Computed values

AlAuSc₂ (space group P4/mmm, no. 123) / PET-OMat-S (machine-learned potential) / heat of formation: -0.62 eV atom⁻¹